Calculated properties

Within ωB97M-V//r2SCAN+rVV10, the reaction Si-H* + AlCl3 → Si-AlCl2* + HCl (ligand exchange on a hydrogen-ended surface) on silicon (100)-(2×1) surface, dimer dangling bonds each saturated by one H (surface cell area 1.18 nm²) (remark: not checked against measurements) is found to have an energy barrier measured from the adsorbed state of 1.73 eV, a transition-state energy relative to the separated reactants of 0.96 eV, a reverse barrier from the adsorbed products of 0.49 eV and a ΔE‡_overall, largest rise from any state to a subsequent one, desorption step included of 1.74 eV.
Within r2SCAN+rVV10, the reaction C4H10O3P* + H* → BuPO3H2 at a full inhibitor layer of butylphosphonic acid (bound by BuPO3H2 + OH* → PC4H10O3* + H2O; 0.7 per nm²) on methyl-terminated amorphous SiO2 with residual OH (2.8 Si-CH3 and 1.4 OH per nm²), a model of SiOCH (1.45 nm² surface unit cell) (remark: this method missed its lab check on layers' densities and losses; a lower path may exist; one patch of a glass that a learned potential made; the products lie above the transition state; the saddle may be that of another motion; the slab may have a lower form) is found to have an activation energy Ea of 1.35 eV.